Task: estimate the PBEsol result for Ge substituting for O (3-fold site) in monoclinic ZrO2 (P21/c) (1 in 16).
Answer: substitution energy 9.18 eV

Q: What does PBEsol give for a (100)-oriented surface of Pr2Pt2In (P4/mbm, #127) (7.7 Å thick film)?
A: The density of states within about 0.2 eV of the Fermi level is 3.003 states/eV per atom, the spin polarisation near the Fermi level is 80.12 % and the largest spin moment on one atom is 2.207 μB.

Q: What does PBEsol give for a (100)-cut slab of BaIn3Bi (roughly 7 Å in thickness, outermost In sites occupied by Pb)?
A: The calculated band gap is 0.00 eV.

Q: What does vdW-DF2 give for a (100)-oriented surface of In2GaAs2Sb (I-4m2, #119) (10.7 Å thick film)?
A: The ionization potential is 4.80 eV.